Simulation summary

crystal & space group & method & magnetic moment [μ_B/atom] \\
\hline
Sr2FeO3I & I4mm & r2SCAN+U+rVV10 & 0.00 \\
LuSbO4 & C2/c & DFT-r2SCAN & 0.00 \\
CdRhO3 & R-3 & DFT-r2SCAN & 0.19 \\
Sr3Mn2P2F4 & I4/mmm & DFT-r2SCAN & 0.00 \\
Ba3InO3N & R3m & r2SCAN+rVV10 & 0.00 \\
RbMg2Zn2As3 & R-3m & DFT-r2SCAN & 0.00 \\
Na2LaSiO4F & I4/mcm & DFT-r2SCAN & 0.00 \\
Ba3Lu2W2O12 & P-4m2 & DFT-r2SCAN & 0.00 \\
LuGe (lutetium monogermanide) & Pnma & DFT-r2SCAN & 0.00 \\
Na4SnS4 (sodium orthothiostannate) & P-421c & DFT-PBE & 0.00 \\
CsSrCl3 & P4/mbm & r2SCAN+rVV10 & 0.00 \\
KCrV3O5 & Pm & r2SCAN+U & 0.00 \\